First-principles data

Within DD-r2SCAN + one-dimensional multiphonon theory with HSE06 coupling, interstitial H next to interstitial O in beta-Ga2O3 [C2/m] (net spin 1 μB at charge 0 and 0 μB at charge -1, in a metastable form at charge -1) (remark: one charge is never the lowest (negative U); depends on where the coupling is taken; such values missed their lab check badly, and real capture can be far faster) is found to have a direct multiphonon-emission cross section for conduction-band electron capture at 300 K, q = 0 of 3.7e-16 cm².
An Os-for-Zn substitution (OsZn) in OZn (μ$_{tot}$(q = +2) = 2 μB, μ$_{tot}$(q = +1) = 3 μB, q = +2 in a metastable atomic configuration) was studied in DD-r2SCAN + one-dimensional multiphonon theory with HSE06 coupling (remark: a lower electronic state was found; the spin is unsure; from an extrapolated curve; other routes probably dominate; near or past the s-wave limit, so it only shows fast capture; such values missed their lab check badly, and real capture can be far faster), where its direct multiphonon-emission cross section for conduction-band electron capture at 300 K, q = +2 equals 7.8e-13 cm².
Within DD-r2SCAN + one-dimensional multiphonon theory with HSE06 coupling, a defect pair of a vanadium-for-Si substitution and H at an interstitial site in 4H-CSi (h configuration on the Si sublattice, M(q = 0) = 2 μ_B, M(q = -1) = 1 μ_B, with the q = 0 state metastable) (remark: a lower electronic state was found; one vibration describes it poorly; such values missed their lab check badly, and real capture can be far faster) is found to have a direct multiphonon-emission cross section for conduction-band electron capture at 300 K, q = 0 of 4e-14 cm².
Within HISS + one-dimensional multiphonon theory with HSE06 coupling, the Si–vacancy complex (SiHf–VO) in HfO$_{4}$Zr [Pc] (on the O sublattice with 2 Hf and 2 Zr neighbours, average bond length 2.19 Å, total magnetization 1 μB for q = +1 and 0 μB for q = 0, in a metastable structure at q = 0) (remark: one charge is never the lowest (negative U); other routes probably dominate; such values missed their lab check badly, and real capture can be far faster) is found to have a direct multiphonon-emission cross section for conduction-band electron capture at 300 K, q = +1 of 9.9e-16 cm².
Within DD-r2SCAN + one-dimensional multiphonon theory with HSE06 coupling, Ti on Zr's site in monoclinic ZrO2 [P21/c] (net spin 2 μB at charge +2 and 1 μB at charge +1) (remark: the same atoms are lower as another defect; the host also self-traps holes; from an extrapolated curve; such values missed their lab check badly, and real capture can be far faster) is found to have a direct NMP hole capture cross section, 300 K, charge state +1 of 1.3e-17 cm².
Within HSE06 + one-dimensional multiphonon theory, an O monovacancy (VO) in θ-Al$_{2}$O$_{3}$ [C2/m] (O site with 3 Al ligands, mean bond length 1.83 Å, net spin moment 1 μB when the charge is +1 and 0 μB when it is 0, metastable geometry at charge 0) (remark: one charge is never the lowest (negative U); such values missed their lab check badly, and real capture can be far faster) is found to have a direct NMP hole capture cross section, 300 K, charge state 0 of 3.7e-19 cm², a direct NMP hole capture cross section, 150 K, charge state 0 of 1.7e-19 cm², a direct NMP hole capture cross section, 450 K, charge state 0 of 1.2e-18 cm², a direct multiphonon hole capture coefficient at 300 K for the defect in charge state 0 of 1.7e-12 cm³/s and an activation energy of the hole capture cross section near 300 K for charge state 0 of 0.06 eV.
Within DD-r2SCAN + one-dimensional multiphonon theory with HSE06 coupling, a P-for-S substitution (PS) in zincblende SZn [F-43m] (M$_{tot}$ = 1 μ_B at q = 0, M$_{tot}$ = 0 μ_B at q = -1) (remark: from an extrapolated curve; other routes probably dominate; such values missed their lab check badly, and real capture can be far faster) is found to have a direct NMP hole capture cross section, 300 K, charge state -1 of 1.6e-17 cm².
Within r2SCAN + one-dimensional multiphonon theory with HSE06 coupling, the Sn–vacancy complex (SnGa–VIn) in GaInO$_{4}$Zn [P2/m] (ordered-cation cell, In site, coordination number 6 (O), d$_{avg}$ = 2.19 Å, M = 1 μB (q = -1), M = 0 μB (q = -2)) (remark: the same atoms are lower as another defect; from an extrapolated curve; near or past the s-wave limit, so it only shows fast capture; such values missed their lab check badly, and real capture can be far faster) is found to have a direct NMP hole capture cross section, 300 K, charge state -2 of 4.5e-14 cm².
Within HISS + one-dimensional multiphonon theory with HSE06 coupling, O on Si's site in diamond cubic Si [Fd-3m] (net spin 1 μB at charge +1 and 0 μB at charge 0) (remark: it has rearranged away from the named sites; a lower electronic state was found; one vibration describes it poorly; such values missed their lab check badly, and real capture can be far faster) is found to have a direct NMP hole capture cross section, 300 K, charge state 0 of 1.4e-15 cm².
Within r2SCAN + one-dimensional multiphonon theory with HSE06 coupling, In on Ga's site next to interstitial N in wurtzite GaN [P63mc] (net spin 1 μB at charge +2 and 2 μB at charge +1) (remark: the pair isn't bound at some charges; one charge would lose its carrier to a band; depends on where the coupling is taken; such values missed their lab check badly, and real capture can be far faster) is found to have a direct NMP hole capture cross section, 300 K, charge state +1 of 1.9e-20 cm².
Within HSE06 + one-dimensional multiphonon theory, an In-vacancy complex (InGe–VGe) in Ge (M$_{tot}$ = 1 μ_B at q = -2, M$_{tot}$ = 0 μ_B at q = -3) (remark: it has rearranged away from the named sites; depends on the cell's size; other routes probably dominate; such values missed their lab check badly, and real capture can be far faster) is found to have a direct multiphonon-emission cross section for conduction-band electron capture at 300 K, q = -2 of 1.8e-22 cm², a direct multiphonon-emission cross section for conduction-band electron capture at 150 K, q = -2 of 3.7e-24 cm², a direct multiphonon-emission cross section for conduction-band electron capture at 450 K, q = -2 of 1.6e-21 cm², an electron trapping coefficient at 300 K via direct multiphonon emission, trap charge state -2 prior to capture of 4.7e-15 cm³/s and an apparent activation energy for thermally activated electron capture, from σ$_{n}$(T) near 300 K, capture at charge -2 of 0.15 eV.
Interstitial N in wurtzite AlN [P63mc] (net spin 2 μB at charge +1 and 1 μB at charge 0) was studied in HSE06 + one-dimensional multiphonon theory (remark: such values missed their lab check badly, and real capture can be far faster), where its direct NMP hole capture cross section, 300 K, charge state 0 equals 2.6e-18 cm², its direct NMP hole capture cross section, 150 K, charge state 0 equals 2.4e-18 cm², its direct NMP hole capture cross section, 450 K, charge state 0 equals 3.6e-18 cm², its direct multiphonon hole capture coefficient at 300 K for the defect in charge state 0 equals 2.4e-11 cm³/s and its activation energy of the hole capture cross section near 300 K for charge state 0 equals 0.02 eV.
Within HISS + one-dimensional multiphonon theory with HSE06 coupling, F on O's site next to S on O's site in alpha-quartz SiO2 [P3221] (net spin 1 μB at charge 0 and 0 μB at charge -1, in a metastable form at charge 0) (remark: it has rearranged away from the named sites; one charge is never the lowest (negative U); one vibration describes it poorly; such values missed their lab check badly, and real capture can be far faster) is found to have a direct multiphonon-emission cross section for conduction-band electron capture at 300 K, q = 0 of 2.1e-14 cm².
Within HISS + one-dimensional multiphonon theory with HSE06 coupling, an Os-for-Ga substitution (OsGa) in AsGa (M$_{tot}$ = 0 μ_B at q = +1, M$_{tot}$ = 1 μ_B at q = 0) (remark: from an extrapolated curve; other routes probably dominate; such values missed their lab check badly, and real capture can be far faster) is found to have a direct multiphonon-emission cross section for conduction-band electron capture at 300 K, q = +1 of 2.5e-24 cm².
Within HSE06 + one-dimensional multiphonon theory, Mg on Si's site next to Si on N's site in β-Si3N4 [P63/m] (on the N site with 3 Si neighbours at a mean 1.73 Å, net spin 1 μB at charge 0 and 0 μB at charge -1, in a metastable form at charge 0) (remark: it has rearranged away from the named sites; such values missed their lab check badly, and real capture can be far faster) is found to have a direct multiphonon-emission cross section for conduction-band electron capture at 300 K, q = 0 of 7.7e-21 cm², a direct multiphonon-emission cross section for conduction-band electron capture at 150 K, q = 0 of 3.9e-21 cm², a direct multiphonon-emission cross section for conduction-band electron capture at 450 K, q = 0 of 1.8e-20 cm², an electron trapping coefficient at 300 K via direct multiphonon emission, trap charge state 0 prior to capture of 1.1e-13 cm³/s and an apparent activation energy for thermally activated electron capture, from σ$_{n}$(T) near 300 K, capture at charge 0 of 0.04 eV.
Within HSE06 + one-dimensional multiphonon theory, interstitial In (In$_\text{i}$) in InP (M$_{tot}$ = 0 μ_B at q = +3, M$_{tot}$ = 1 μ_B at q = +2) (remark: other routes probably dominate; depends on where the coupling is taken; such values missed their lab check badly, and real capture can be far faster) is found to have a direct NMP hole capture cross section, 300 K, charge state +2 of 3.4e-23 cm², a direct NMP hole capture cross section, 450 K, charge state +2 of 2.7e-22 cm², a direct multiphonon hole capture coefficient at 300 K for the defect in charge state +2 of 4.8e-16 cm³/s and an activation energy of the hole capture cross section near 300 K for charge state +2 of 0.14 eV.